First-principles data

Within DFT-r2SCAN, crystalline NbN on amorphous Al2O3 with 2 O/nm² between them (remark: a learned potential made the glass; this method failed its lab check) is found to have an effective work function (EWF) of 4.831 eV. Within DFT-r2SCAN, a V electrode on Al$_2$O$_3$ (remark: a learned potential made the glass; this method failed a lab check: effective work function on HfO₂) is found to have an effective work function (EWF) of 3.800 eV. Within DFT-r2SCAN, crystalline Mo3TaN4 on amorphous HfSiO4 with 4.5 O/nm² between them (remark: a learned potential made the glass; this method failed its lab check) is found to have an effective work function (EWF) of 5.120 eV. Within DFT-r2SCAN, a crystalline HfTaC$_2$ electrode on HfO$_2$, interfacial oxygen 2 nm⁻² (remark: a learned potential made the glass; this method failed its lab check) is found to have an effective work function (EWF) of 4.875 eV. Within DFT-r2SCAN, a largely disordered Tl$_3$Ru electrode on Al$_2$O$_3$ (remark: a learned potential made the glass; this method failed its lab check) is found to have an effective work function (EWF) of 4.017 eV. a MoNb electrode on SiO$_2$ was studied in DFT-r2SCAN (remark: a learned potential made the glass), where its effective work function (EWF) equals 3.928 eV and its work function of the separated electrode equals 3.897 eV. crystalline MoRu on amorphous ZrO2 with 4.5 O/nm² between them was studied in DFT-r2SCAN (remark: a learned potential made the glass; this method failed its lab check), where its effective work function (EWF) equals 4.346 eV. Within DFT-r2SCAN, a crystalline NbN electrode on Al$_2$O$_3$ (remark: a learned potential made the glass; this method failed its lab check) is found to have an effective work function (EWF) of 3.476 eV. Within DFT-r2SCAN, a NbY electrode on SiO$_2$ (remark: a learned potential made the glass) is found to have an effective work function (EWF) of 3.122 eV, a work function of the separated electrode of 2.888 eV and a work per unit area to separate the interface without relaxation of 2.930 J m⁻². an Au$_3$Ru electrode on HfO$_2$ was studied in DFT-r2SCAN (remark: a learned potential made the glass; this method failed a lab check: effective work function on HfO₂), where its effective work function (EWF) equals 4.793 eV. Within DFT-r2SCAN, a crystalline V$_3$TiN$_4$ electrode on ZrO$_2$, interfacial oxygen 4.5 nm⁻² (remark: a learned potential made the glass; this method failed its lab check) is found to have an effective work function (EWF) of 4.989 eV. a Ti$_3$Ir electrode on SiO$_2$ was studied in DFT-r2SCAN (remark: a learned potential made the glass), where its effective work function (EWF) equals 3.690 eV, its work function of the separated electrode equals 3.479 eV and its work per unit area to separate the interface without relaxation equals 2.853 J m⁻². a Sn$_3$Ru electrode on SiO$_2$ was studied in DFT-r2SCAN (remark: a learned potential made the glass), where its effective work function (EWF) equals 4.448 eV, its work function of the separated electrode equals 4.345 eV and its work per unit area to separate the interface without relaxation equals 0.081 J m⁻². a crystalline Zr$_3$AlN$_4$ electrode on Al$_2$O$_3$, interfacial oxygen 2 nm⁻² was studied in DFT-r2SCAN (remark: a learned potential made the glass; this method failed its lab check), where its effective work function (EWF) equals 3.277 eV. AgMn on amorphous HfO2 was studied in DFT-r2SCAN (remark: a learned potential made the glass; this method failed a lab check: effective work function on HfO₂), where its effective work function (EWF) equals 3.948 eV. a CrIr electrode on Al$_2$O$_3$ was studied in DFT-r2SCAN (remark: a learned potential made the glass; this method failed a lab check: effective work function on HfO₂), where its effective work function (EWF) equals 4.489 eV. Co3Sc on amorphous SiO2 was studied in DFT-r2SCAN (remark: a learned potential made the glass), where its effective work function (EWF) equals 3.581 eV and its work function of the separated electrode equals 3.092 eV. crystalline Rh on amorphous Al2O3 with 7 O/nm² between them was studied in DFT-r2SCAN (remark: a learned potential made the glass; this method failed its lab check), where its effective work function (EWF) equals 6.451 eV. Within DFT-r2SCAN, an IrW electrode on Al$_2$O$_3$ (remark: a learned potential made the glass; this method failed a lab check: effective work function on HfO₂) is found to have an effective work function (EWF) of 4.586 eV. a crystalline Ti$_3$W electrode on HfSiO$_4$, interfacial oxygen 2 nm⁻² was studied in DFT-r2SCAN (remark: a learned potential made the glass; this method failed its lab check), where its effective work function (EWF) equals 3.953 eV. Within DFT-r2SCAN, largely disordered TlW on amorphous ZrO2 with 7 O/nm² between them (remark: a learned potential made the glass; this method failed its lab check) is found to have an effective work function (EWF) of 4.208 eV. Within DFT-r2SCAN, a Cd$_3$Mo electrode on Al$_2$O$_3$ (remark: a learned potential made the glass; this method failed a lab check: effective work function on HfO₂) is found to have an effective work function (EWF) of 3.862 eV. largely disordered IrTi on amorphous HfO2 with 7 O/nm² between them was studied in DFT-r2SCAN (remark: a learned potential made the glass; this method failed its lab check), where its effective work function (EWF) equals 4.570 eV. a Zr$_3$Nb electrode on HfO$_2$ was studied in DFT-r2SCAN (remark: a learned potential made the glass; this method failed a lab check: effective work function on HfO₂), where its effective work function (EWF) equals 3.558 eV. Within DFT-r2SCAN, crystalline Ir3Cu on amorphous HfO2 with 2 O/nm² between them (remark: a learned potential made the glass; this method failed its lab check) is found to have an effective work function (EWF) of 5.191 eV. Within DFT-r2SCAN, crystalline MoZrN2 on amorphous ZrO2 with 7 O/nm² between them (remark: a learned potential made the glass; this method failed its lab check) is found to have an effective work function (EWF) of 4.670 eV. Within DFT-r2SCAN, a crystalline TaWN$_2$ electrode on Al$_2$O$_3$, interfacial oxygen 2 nm⁻² (remark: a learned potential made the glass; this method failed its lab check) is found to have an effective work function (EWF) of 5.365 eV. a crystalline Nb electrode on Al$_2$O$_3$, interfacial oxygen 4.5 nm⁻² was studied in DFT-r2SCAN (remark: a learned potential made the glass; this method failed its lab check), where its effective work function (EWF) equals 3.964 eV. a Re$_3$Ga electrode on HfO$_2$ was studied in DFT-r2SCAN (remark: a learned potential made the glass; this method failed a lab check: effective work function on HfO₂), where its effective work function (EWF) equals 3.976 eV. crystalline HfLu on amorphous ZrO2 with 4.5 O/nm² between them was studied in DFT-r2SCAN (remark: a learned potential made the glass; this method failed its lab check), where its effective work function (EWF) equals 3.294 eV. Rh3Nb on amorphous HfO2 was studied in DFT-r2SCAN (remark: a learned potential made the glass; this method failed a lab check: effective work function on HfO₂), where its effective work function (EWF) equals 4.395 eV. a crystalline Ru$_3$Cr electrode on ZrO$_2$, interfacial oxygen 4.5 nm⁻² was studied in DFT-r2SCAN (remark: a learned potential made the glass; this method failed its lab check), where its effective work function (EWF) equals 4.556 eV.